Simulation summary

With r²SCAN+rVV10, we obtain for CAuClSe in Cmcm ((010) in-plane biaxial strain of -0.5%) an electron effective mass m* of 0.83 m0.

With r2SCAN, we obtain for Pb₅CdSeTe₅ in P3m1 ((0001) in-plane biaxial strain of -1.6%) an electron effective mass m* of 0.21 m0.